First-principles data

Formula, Case, Method, Remark, Intensity-weighted harmonic frequency ΣI_iω_i/ΣI_i [cm^-1]
amorphous SiO2 surface model (OH coverage = 4.1 nm⁻²), "band of the C-H stretch of CH bonded to two C and Ru (5 modes per cell) at the reacting site before the step O-H* + O-Ru(C5H5)* → (O)2Ru* + CpH (earlier: RuCp2 binds at O-H and loses Cp as CpH), A_cell = 1.5 nm²", rev-vdW-DF2, "such values missed their lab check in r2SCAN+rVV10; one small patch, and a learned potential made the glass", 3122